Si_{Ge} in PuGe₃ (space group Pm3̄m, No. 221) (4.17% Si) was studied in PBEsol+SOC (remark: not the ground state), where its electronic density of states near the Fermi level (within about 0.4 eV) equals 1.232 states/eV per atom, its total magnetic moment per cell equals 31.84 μB, its maximum site-projected spin moment equals 4.051 μB and its largest absolute orbital contribution to an atom's magnetic moment equals 1.929 μB. SrMgAu2Ge2 (space group C2/m) was studied in vdW-DF2 (remark: doubtful), where its electronic density of states near the Fermi level (within about 0.4 eV) equals 0.386 states/eV per atom. Sr₈BiSb₅ (space group I4̄, No. 82) was studied in HSE06 hybrid DFT, where its electronic density of states near the Fermi level (within about 0.4 eV) equals 0.639 states/eV per atom. Within r2SCAN meta-GGA, neutral Siᵢ in Ca₂TiPt₃Si₄ (space group P4̄m2, No. 115) (30-atom cell) is found to have an electronic density of states near the Fermi level (within about 0.4 eV) of 0.435 states/eV per atom.